r²SCAN predicts that orthorhombic Rh2MgCa2 [#71] has a total magnetic moment per atom of 0.00 μB per atom.

r²SCAN gives Mn10RhPd33I2 [Amm2] (remark: the magnetic order is undecided) a total magnetic moment per atom of 0.01 μB per atom.